DFT results

Compound; Case; Theory; Remark; Result
short-circuited capacitor of tetragonal P4mm KNbO3(001) with TiC(001) electrodes; 16 cation planes thick, ending in NbO2 below and KO above, rock-salt TiC strained to fit the film, abrupt single-domain model; LDA on r²SCAN+rVV10 geometries; "not checked against measurements; the electrode is strained by up to 8.1%"; up-polarity energy with respect to down polarity 0.08 J m⁻²
a-GaZnO (Ga:Zn = 1:5); "O atom (bonded to 1 Ga and 3 Zn; 2.89 Å from the defect) at an O vacancy holding one H (charge -1; as H on metal; the missing O was bonded to 4 Zn; nearest metals Zn at 1.7 Å, Zn at 2.1 Å, Zn at 2.2 Å, Zn at 2.7 Å and Ga at 3.1 Å)"; r2SCAN; "such values missed their lab check; a learned potential made the glass; it may ionize in a larger cell; metals trap two of the electrons, and in HSE06 such forms are almost never as stable as charge +1; the sign means little, as η is near 1"; "¹⁷O C_Q 2.50 MHz; EFG asymmetry parameter η 0.94"